Formula & Case & Method & Remark & Average length of the bonds undergoing the stretching vibration [angstrom] & Cartesian harmonic force constant k coupling the two atoms along their bond [eV/Å²] \\
\hline
(101)-oriented alpha-cristobalite SiO2 with 4.9 Q3 Si-OH surface sites per nm² & band of the O-H stretch of OH bonded to two Hf (one mode per cell) at the reacting site after the step Hf-O-H* + HfCl4 → Hf-O-HfCl3* + HCl (earlier: HfCl4 binds at O-H and loses Cl as HCl, then H2O replaces the grafted group's Cl with OH, releasing HCl (three times)), cell area 1.6 nm² & r2SCAN+rVV10 & the product may have lower forms & 0.963 & 49.4 \\
H/Si(100)-(2×1) at 1 ML coverage (one H on each dimerized Si) & band of the antisymmetric C-H stretch of CH3 bonded to O (the lower in wavenumber of 2 such; 2 modes per cell) at the reacting site after the step Si-H* + Si(nPr)(OMe)3 → Si-Si(nPr)(OMe)2* + MeOH, cell area 1.2 nm² & r2SCAN+rVV10 & the product may have lower forms & 1.096 & 28.9 \\